DFT results

Ho₂ZnS₄ (space group Pnma, No. 62) was studied in r2SCAN, where its average volume per atom equals 23.6 Å^3/atom. Nd₂InTe (space group Fm-3m, No. 225) was studied in r2SCAN (remark: 4f moments left out; the magnetic order is undecided), where its magnetization M equals 0.03 μ_B/atom. Within r²SCAN+rVV10, Zn₃TeS₂ (space group I-4m2, No. 119) is found to have a crystal density of 4.86 g/cc, a ΔE vs. competing phases of 56 meV per atom and a cohesive energy per atom of 3.04 eV/atom. BaGaBi2 (space group Cccm) was studied in r²SCAN+rVV10, where its crystal density equals 7.99 g/cc, its ΔE vs. competing phases equals 89 meV per atom, its cohesive energy per atom equals 3.14 eV/atom and its N(EF) equals 0.43 per eV per atom. Within r2SCAN, the (100) surface of ScNb3O9 (space group P21/m) is found to have an ionisation energy of 8.24 eV. Within RPBE, the (010) surface of TiGaSi (space group Cmcm) is found to have an E_ads(N) from RPBE of -0.65 eV. CuAuAl₂O₄ (space group P-6m2, No. 187) was studied in r²SCAN, without spin-orbit coupling, over all directions, where its me* equals 0.78 m_0. A dilute Rh solute in Co6GeSi (space group P4/mmm) was studied in r2SCAN, where its ΔV_rel(Rh) equals 5.1 Å^3. Within r²SCAN+rVV10, the (213) surface of BeSiSb2 (space group I-42d) (remark: may be polar) is found to have a surface energy γ of 1.07 J/m2. BaZn₃ScGaO₇ (space group P6₃mc, No. 186) was studied in r2SCAN, where its formation energy per atom equals -2.40 eV/atom. Within r2SCAN, Zn₃BeO₄ (space group I-42m, No. 121) is found to have a surface energy of the most stable (001) termination of 1.834 J/m2. SnVO₄ (space group I4₁md, No. 109) was studied in HSE06, where its calculated minimum vertical gap between the valence and conduction bands equals 2.74 eV and its calculated fundamental gap including spin–orbit effects equals 2.74 eV. The (01-12) facet of Ti₃N₂ (space group R-3c, No. 167) was studied in r2SCAN (remark: on (01−12), with the saddle 0.68 eV below the gas), where its r2SCAN E_act for surface dissociation of H₂O (gas-phase initial state) equals 0.00 eV. Within r2SCAN, the (0001) facet of Hf₄PdC₃ (space group R-3m, No. 166) is found to have a surface energy γ of 1.68 J/m2. Within HSEsol, Ag16BiGa7Al8Se32 (space group I-4) is found to have a formation energy per atom of -0.63 eV/atom. Na₄CrO₅ (space group P-1, No. 2) was studied in r²SCAN+U, where its average volume per atom equals 15.9 Å^3/atom.